Calculated properties

When the dissociation of adsorbed Rh(CH₂CHCH₂)₃ into adsorbed Rh(CH₂CHCH₂)₂(CH₂CHCH) and H on NH-precovered Rh(111) (3.8 NH per nm²) (supercell area of 1.57 nm²) is calculated with harmonic transition-state theory on optB88-vdW//rev-vdW-DF2 (remark: the same calculation in rev-vdW-DF2 missed its lab check on clean surfaces' barriers; may be too fast, as any rise to the separated fragments isn't counted), the 200 °C forward rate constant, log10(k/s⁻¹) is 4.5, the 300 °C forward rate constant, log10(k/s⁻¹) is 6.1 and the 400 °C forward rate constant, log10(k/s⁻¹) is 7.2. We ran harmonic transition-state theory on RPBE//rev-vdW-DF2 on the Ti(CH₃)Br₃* → TiBr₃* + CH₃* reaction on aluminum-terminated γ-TiAl(110) and found that its 200 °C forward rate constant, log10(k/s⁻¹) is 7.9, its 300 °C forward rate constant, log10(k/s⁻¹) is 9.0 and its 400 °C forward rate constant, log10(k/s⁻¹) is 9.7. When the reaction Si(CH3)3(N(C(CH3)(NCH(CH3)2))(CH(CH3)2))* → iPr-amd* + Si(CH3)3* on Cu(111) (iPr-amd: N,N'-diisopropylacetamidinate) is calculated with harmonic transition-state theory on RPBE//rev-vdW-DF2 (remark: the surface itself rearranges; the reactant is unbound in this method, so this means little), the 200 °C forward rate constant, log10(k/s⁻¹) is -16.8, the 300 °C forward rate constant, log10(k/s⁻¹) is -12.0 and the 400 °C forward rate constant, log10(k/s⁻¹) is -8.6. When HCN* → CH* + N* on the Si-terminated tetragonal MoSi₂(112) surface is calculated with harmonic transition-state theory on r²SCAN+rVV10//rev-vdW-DF2 (remark: the same calculation in rev-vdW-DF2 missed its lab check on barriers; the surface itself rearranges), the 200 °C forward rate constant, log10(k/s⁻¹) is 1.9, the 300 °C forward rate constant, log10(k/s⁻¹) is 3.9, the 400 °C forward rate constant, log10(k/s⁻¹) is 5.3, the base-10 logarithm of the per-site reverse rate constant in s⁻¹ at 300 °C and unit coverages is -4.9 and the log10 of the reactive sticking coefficient at 300 °C is 0.0. We ran harmonic transition-state theory on r²SCAN+rVV10//rev-vdW-DF2 on cyclo[CH(O)CHCHCHCHCH]_ad + O_ad → cyclo[CCHCH(O)CHCHCH]_ad + OH_ad on the (321) surface of Mo (remark: the same calculation in rev-vdW-DF2 missed its lab check on barriers) and found that its log10 of the forward rate coefficient in s⁻¹ per surface site at 200 °C, for unit coverages of the reactants is -2.8, its log10 of the forward rate coefficient in s⁻¹ per surface site at 300 °C, for unit coverages of the reactants is 0.0, its log10 of the forward rate coefficient in s⁻¹ per surface site at 400 °C, for unit coverages of the reactants is 2.0 and its base-10 logarithm of the per-site reverse rate constant in s⁻¹ at 300 °C and unit coverages is 5.7. When loss of a C atom from CCCCC* to the Al/Rh-terminated RhAl(110) surface, leaving CCCC* + C* is calculated with harmonic transition-state theory on rev-vdW-DF2 (remark: this method missed its lab check on barriers), the 200 °C forward rate constant, log10(k/s⁻¹) is -10.1, the 300 °C forward rate constant, log10(k/s⁻¹) is -6.2, the 400 °C forward rate constant, log10(k/s⁻¹) is -3.4 and the base-10 logarithm of the per-site reverse rate constant in s⁻¹ at 300 °C and unit coverages is 2.3. When the reaction Ru(cyclo[C(CH2CH2)CHCHCHCH])(dmpd)* → Ru(dmpd)* + cyclo[C(CH2CH2)CHCHCHCH]* on Ru(10-11) (dmpd: 2,4-dimethylpentadienyl) is calculated with harmonic transition-state theory on rev-vdW-DF2 (remark: this method missed its lab check on barriers), the 200 °C forward rate constant, log10(k/s⁻¹) is 10.0, the 300 °C forward rate constant, log10(k/s⁻¹) is 10.5, the 400 °C forward rate constant, log10(k/s⁻¹) is 10.9 and the base-10 logarithm of the per-site reverse rate constant in s⁻¹ at 300 °C and unit coverages is 7.8. When the reaction SiCl2I* → SiClI* + Cl* on Si-terminated PtSi(011) (axes b < a < c) is calculated with harmonic transition-state theory on r²SCAN+rVV10//rev-vdW-DF2 (remark: the same calculation in rev-vdW-DF2 missed its lab check on barriers), the 200 °C forward rate constant, log10(k/s⁻¹) is 7.9, the 300 °C forward rate constant, log10(k/s⁻¹) is 8.7, the 400 °C forward rate constant, log10(k/s⁻¹) is 9.3 and the base-10 logarithm of the per-site reverse rate constant in s⁻¹ at 300 °C and unit coverages is 5.2. We ran harmonic transition-state theory on optB88-vdW//rev-vdW-DF2 on the H dissociation step SiHN(C(CH₃)(NCH(CH₃)₂))(CH(CH₃)₂)(ad) → SiN(C(CH₃)(NCH(CH₃)₂))(CH(CH₃)₂)(ad) + H(ad) on the Ni/Si-terminated NiSi(111) slab (remark: the same calculation in rev-vdW-DF2 missed its lab check on barriers; the surface itself rearranges) and found that its 200 °C forward rate constant, log10(k/s⁻¹) is 12.7, its 300 °C forward rate constant, log10(k/s⁻¹) is 12.8, its 400 °C forward rate constant, log10(k/s⁻¹) is 12.8 and its base-10 logarithm of the per-site reverse rate constant in s⁻¹ at 300 °C and unit coverages is 6.2. We ran harmonic transition-state theory on r²SCAN+rVV10//rev-vdW-DF2 on the dissociation of adsorbed Ta(HF)NF to adsorbed TaNF and HF on N-terminated ε-TaN(101̄1) (remark: the same calculation in rev-vdW-DF2 missed its lab check on barriers; freeing the products takes more than this barrier; a reactant or product has no intact minimum) and found that its 200 °C forward rate constant, log10(k/s⁻¹) is 7.9, its 300 °C forward rate constant, log10(k/s⁻¹) is 8.8 and its 400 °C forward rate constant, log10(k/s⁻¹) is 9.4. When the dissociation of adsorbed SiF₂ into adsorbed SiF and adsorbed F on the Si-terminated (021) surface of C49-TiSi₂ (indexed with a < c < b) is calculated with harmonic transition-state theory on r²SCAN+rVV10//rev-vdW-DF2 (remark: the same calculation in rev-vdW-DF2 missed its lab check on barriers), the 200 °C forward rate constant, log10(k/s⁻¹) is 2.9, the 300 °C forward rate constant, log10(k/s⁻¹) is 4.6, the 400 °C forward rate constant, log10(k/s⁻¹) is 5.9, the base-10 logarithm of the per-site reverse rate constant in s⁻¹ at 300 °C and unit coverages is 3.8 and the log10 of the reactive sticking coefficient at 300 °C is 0.0. We ran harmonic transition-state theory on RPBE//rev-vdW-DF2 on dissociation of adsorbed SiF₂I into SiF₂* and I* on Si-terminated NbSi₂(101̄2) and found that its 200 °C forward rate constant, log10(k/s⁻¹) is 11.4, its 300 °C forward rate constant, log10(k/s⁻¹) is 11.6, its 400 °C forward rate constant, log10(k/s⁻¹) is 11.8 and its base-10 logarithm of the per-site reverse rate constant in s⁻¹ at 300 °C and unit coverages is 7.9. We ran harmonic transition-state theory on r²SCAN+rVV10//rev-vdW-DF2 on the reaction HCl* → Cl* + H* on Al/Sc-terminated Al3Sc(111) (remark: the same calculation in rev-vdW-DF2 missed its lab check on barriers; the path may rise further; probably too high; only an estimate, as no saddle converged) and found that its 200 °C forward rate constant, log10(k/s⁻¹) is 12.7, its 300 °C forward rate constant, log10(k/s⁻¹) is 12.7, its 400 °C forward rate constant, log10(k/s⁻¹) is 12.7, its base-10 logarithm of the per-site reverse rate constant in s⁻¹ at 300 °C and unit coverages is -2.5 and its log10 of the reactive sticking coefficient at 300 °C is 0.0. We ran harmonic transition-state theory on optB88-vdW//rev-vdW-DF2 on the reaction cyclo[CH₂CH₂CH₂CH₂CH₂CH₂]* → cyclo[CH₂CH₂CH₂CH₂CH₂CH]* + H* on Al-terminated Al₃Ti(110) (remark: the same calculation in rev-vdW-DF2 missed its lab check on barriers) and found that its 200 °C forward rate constant, log10(k/s⁻¹) is -3.8, its 300 °C forward rate constant, log10(k/s⁻¹) is -1.0, its 400 °C forward rate constant, log10(k/s⁻¹) is 1.0, its base-10 logarithm of the per-site reverse rate constant in s⁻¹ at 300 °C and unit coverages is 3.7 and its log10 of the reactive sticking coefficient at 300 °C is -12.0. We ran harmonic transition-state theory on rev-vdW-DF2 on the decomposition SiFI₂* → SiI₂* + F* over Ni-terminated δ-Ni₂Si(100), indexed with b < a < c (remark: this method missed its lab check on barriers) and found that its 200 °C forward rate constant, log10(k/s⁻¹) is -3.2, its 300 °C forward rate constant, log10(k/s⁻¹) is -0.4 and its 400 °C forward rate constant, log10(k/s⁻¹) is 1.6. When the reaction Hf(N(CH3)2)(Cp)* → Hf(Cp)* + N(CH3)2* on Si-terminated HfSi(210) (axes b < c < a) is calculated with harmonic transition-state theory on optB88-vdW//rev-vdW-DF2 (remark: the same calculation in rev-vdW-DF2 missed its lab check on barriers), the 200 °C forward rate constant, log10(k/s⁻¹) is -3.4, the 300 °C forward rate constant, log10(k/s⁻¹) is -0.5, the 400 °C forward rate constant, log10(k/s⁻¹) is 1.6 and the base-10 logarithm of the per-site reverse rate constant in s⁻¹ at 300 °C and unit coverages is 7.0. When the reaction tmeda* → CH3N(CH3)CH2CHN(CH3)CH3* + H* on Si-terminated NiSi2(111) (tmeda: tetramethylethylenediamine) is calculated with harmonic transition-state theory on RPBE//rev-vdW-DF2 (remark: the barrier may be too low, as DFT didn't follow the whole path; the reactant is unbound in this method, so this means little), the 200 °C forward rate constant, log10(k/s⁻¹) is 3.2, the 300 °C forward rate constant, log10(k/s⁻¹) is 5.2 and the 400 °C forward rate constant, log10(k/s⁻¹) is 6.7. When the reaction SiH2Cl* → SiH2* + Cl* on Si-terminated CoSi2(111) is calculated with harmonic transition-state theory on r²SCAN+rVV10//rev-vdW-DF2 (remark: the same calculation in rev-vdW-DF2 missed its lab check on barriers), the 200 °C forward rate constant, log10(k/s⁻¹) is 10.4, the 300 °C forward rate constant, log10(k/s⁻¹) is 10.8, the 400 °C forward rate constant, log10(k/s⁻¹) is 11.0 and the base-10 logarithm of the per-site reverse rate constant in s⁻¹ at 300 °C and unit coverages is 9.2. We ran harmonic transition-state theory on r²SCAN+rVV10//rev-vdW-DF2 on CH₃C(CH₃)N* → CH₃C(CH₂)N* + H* on Co/Si-terminated CoSi(100) (remark: the same calculation in rev-vdW-DF2 missed its lab check on barriers; the slab's lower magnetic state isn't used) and found that its 200 °C forward rate constant, log10(k/s⁻¹) is 2.0, its 300 °C forward rate constant, log10(k/s⁻¹) is 3.7 and its 400 °C forward rate constant, log10(k/s⁻¹) is 4.9. We ran harmonic transition-state theory on RPBE//rev-vdW-DF2 on the reaction cyclo[CH(SiI2)CHCHCHCH]* → (Cp)* + SiI2* on Si-terminated TaSi2(10-12) and found that its 200 °C forward rate constant, log10(k/s⁻¹) is 4.3, its 300 °C forward rate constant, log10(k/s⁻¹) is 5.9, its 400 °C forward rate constant, log10(k/s⁻¹) is 7.1 and its base-10 logarithm of the per-site reverse rate constant in s⁻¹ at 300 °C and unit coverages is 4.8. We ran harmonic transition-state theory on r²SCAN+rVV10//rev-vdW-DF2 on the reaction Co(acac)3* → Co(acac)2* + acac* on Al/Co-terminated CoAl(110) (acac: acetylacetonate) (remark: the same calculation in rev-vdW-DF2 missed its lab check on barriers; the energy of spin polarization is rev-vdW-DF2's; may be too high, as its change with spin is borrowed; DFT didn't follow the whole path; the slab's lower magnetic state isn't used) and found that its 200 °C forward rate constant, log10(k/s⁻¹) is 6.8, its 300 °C forward rate constant, log10(k/s⁻¹) is 8.0, its 400 °C forward rate constant, log10(k/s⁻¹) is 8.9, its base-10 logarithm of the per-site reverse rate constant in s⁻¹ at 300 °C and unit coverages is -4.2 and its log10 of the reactive sticking coefficient at 300 °C is 0.0. When Ru(cyclo[CH₂CHCHCHCHCH])* → Ru* + cyclo[CH₂CHCHCHCHCH]* on Al-terminated RuAl(100) is calculated with harmonic transition-state theory on rev-vdW-DF2 (remark: this method missed its lab check on barriers; DFT didn't follow the whole path), the 200 °C forward rate constant, log10(k/s⁻¹) is -12.1, the 300 °C forward rate constant, log10(k/s⁻¹) is -8.0, the 400 °C forward rate constant, log10(k/s⁻¹) is -5.1 and the base-10 logarithm of the per-site reverse rate constant in s⁻¹ at 300 °C and unit coverages is -0.4. We ran harmonic transition-state theory on r²SCAN+rVV10//rev-vdW-DF2 on the reaction BCl* + H* → HCl* + B* on W(110) (remark: the same calculation in rev-vdW-DF2 missed its lab check on barriers; the path may rise further; only an estimate, as no saddle converged) and found that its log10 of the forward rate coefficient in s⁻¹ per surface site at 200 °C, for unit coverages of the reactants is -6.3, its log10 of the forward rate coefficient in s⁻¹ per surface site at 300 °C, for unit coverages of the reactants is -2.7 and its log10 of the forward rate coefficient in s⁻¹ per surface site at 400 °C, for unit coverages of the reactants is -0.1. When the reaction cyclo[CCHCHCHCH]* → CHCHCHCHC* on Si-terminated TiSi(210) (axes b < c < a) is calculated with harmonic transition-state theory on r²SCAN+rVV10//rev-vdW-DF2 (remark: the same calculation in rev-vdW-DF2 missed its lab check on barriers; a much lower path may exist), the 200 °C forward rate constant, log10(k/s⁻¹) is -4.6, the 300 °C forward rate constant, log10(k/s⁻¹) is -1.4, the 400 °C forward rate constant, log10(k/s⁻¹) is 0.8 and the 300 °C reverse rate constant, log10(k/s⁻¹) is 0.3.